{"compound": "PdRuSbTe3", "space_group": "Pm", "method": "DFT-r2SCAN", "remark": "−3.16 eV on another face", "r2SCAN adsorption energy difference (OH minus OOH) [eV]": -3.41}